aluminum–antimony neutral-atom pair in isolation, lowest electronic state found, classical scattering by the repulsive part of the potential, by centre-of-mass energy
functional: scalar-relativistic ωB97M-V
remark: not checked against measurements; the basis may hold a barely bound electron too tightly
diffusion cross section at 3000 eV: 0.565 Å²

an isolated pair of neutral Ar and Re atoms, lowest electronic state found, classical scattering by the repulsive part of the potential, by centre-of-mass energy
functional: scalar-relativistic MP2
remark: not checked against measurements
diffusion cross section at 100 eV: 4.22 Å²
diffusion cross section at 300 eV: 2.62 Å²
diffusion cross section at 1000 eV: 1.42 Å²

hydrogen–silver neutral-atom pair in isolation, lowest electronic state found, classical scattering by the repulsive part of the potential, by centre-of-mass energy
functional: scalar-relativistic r²SCAN
remark: not checked against measurements
diffusion cross section at 100 eV: 1.02 Å²
diffusion cross section at 300 eV: 0.512 Å²
diffusion cross section at 1000 eV: 0.188 Å²
diffusion cross section at 3000 eV: 0.0600 Å²

selenium–rhenium neutral-atom pair in isolation, lowest electronic state found, classical scattering by the repulsive part of the potential, by centre-of-mass energy
functional: scalar-relativistic r²SCAN
remark: not checked against measurements
diffusion cross section at 100 eV: 4.77 Å²
diffusion cross section at 300 eV: 3.09 Å²
diffusion cross section at 1000 eV: 1.74 Å²
diffusion cross section at 3000 eV: 0.975 Å²